First-principles data

When Y3PtAgAuIn3 [P-6] is calculated with r²SCAN, the field gradient Vzz (Pt) is 34.0 ×10²¹ V/m² and the field gradient's asymmetry (Pt) is 0.00.
We ran r2SCAN+rVV10 on Hg2NbF6 [No. 162] and found that its field gradient Vzz (Hg) is 2.98 ×10²¹ V/m², its field gradient's asymmetry (Hg) is 0.00, its quadrupole coupling size (Hg) is 27.8 MHz and its highest NQR line (Hg) is 13.9 MHz.
We ran r2SCAN+rVV10 on Ba2AuAl [No. 160] and found that its field gradient Vzz (Au) is 32.3 ×10²¹ V/m², its field gradient's asymmetry (Au) is 0.00, its quadrupole coupling size (Au) is 428 MHz and its highest NQR line (Au) is 214 MHz.
When AgAuIn [No. 107] is calculated with r²SCAN, the field gradient Vzz (Au) is -14.7 ×10²¹ V/m², the field gradient's asymmetry (Au) is 0.00, the quadrupole coupling size (Au) is 194 MHz and the highest NQR line (Au) is 97.1 MHz.
We ran r²SCAN on MoNiRhPt [I-4m2] and found that its field gradient Vzz (Mo) is 0.49 ×10²¹ V/m², its quadrupole coupling size (Mo) is 0.260 MHz and its highest NQR line (Mo) is 0.078 MHz.
When Sc2Rh4Ir2B [No. 139] is calculated with r²SCAN, the field gradient Vzz (Ir) is -16.0 ×10²¹ V/m², the field gradient's asymmetry (Ir) is 0.00, the quadrupole coupling size (Ir) is 317 MHz, the highest NQR line (Ir) is 158 MHz and the field gradient Vzz (B) is -0.39 ×10²¹ V/m².
When CaAuIn3 [No. 11] is calculated with r²SCAN, the field gradient Vzz (Au) is -12.9 ×10²¹ V/m² and the field gradient's asymmetry (Au) is 0.75.
We ran r²SCAN on InHfIrO6 [No. 102] and found that its field gradient Vzz (Hf) is 18.9 ×10²¹ V/m² and its field gradient's asymmetry (Hf) is 0.19.
We ran r²SCAN on Ti3AuN [No. 63] and found that its field gradient Vzz (Au) is 27.6 ×10²¹ V/m², its field gradient's asymmetry (Au) is 0.38, its quadrupole coupling size (Au) is 365 MHz and its highest NQR line (Au) is 187 MHz.
When Mn3Pt [No. 194] is calculated with r²SCAN, the field gradient Vzz (Mn) is 1.60 ×10²¹ V/m², the field gradient's asymmetry (Mn) is 0.17, the field gradient Vzz (Pt) is 15.9 ×10²¹ V/m² and the field gradient's asymmetry (Pt) is 0.07.
When Ba8PtAu2 [No. 12] is calculated with r²SCAN, the field gradient Vzz (Pt) is 8.07 ×10²¹ V/m², the field gradient's asymmetry (Pt) is 0.86, the field gradient Vzz (Au) is -7.34 ×10²¹ V/m², the field gradient's asymmetry (Au) is 0.41, the quadrupole coupling size (Au) is 97.0 MHz and the highest NQR line (Au) is 49.9 MHz.
When Mg2Ir3PtSi4 [P-4m2] is calculated with r²SCAN, the field gradient Vzz (Pt) is 23.0 ×10²¹ V/m² and the field gradient's asymmetry (Pt) is 0.00.
We ran r²SCAN on Y3Au2Si3 [No. 63] and found that its field gradient Vzz (Au) is 14.9 ×10²¹ V/m², its field gradient's asymmetry (Au) is 0.35, its quadrupole coupling size (Au) is 198 MHz and its highest NQR line (Au) is 101 MHz.
We ran r²SCAN on MgPt2Zn [P4/mmm] and found that its field gradient Vzz (Pt) is 19.3 ×10²¹ V/m² and its field gradient's asymmetry (Pt) is 0.00.
We ran r²SCAN on Y4Al3 [No. 191] and found that its field gradient Vzz (Al) is 2.03 ×10²¹ V/m², its field gradient's asymmetry (Al) is 0.26, its quadrupole coupling size (Al) is 7.20 MHz and its highest NQR line (Al) is 2.13 MHz.
When HfZr2IrAu2Al3 [No. 38] is calculated with r²SCAN, the field gradient Vzz (Ir) is -13.3 ×10²¹ V/m², the field gradient's asymmetry (Ir) is 0.06, the quadrupole coupling size (Ir) is 263 MHz and the highest NQR line (Ir) is 132 MHz.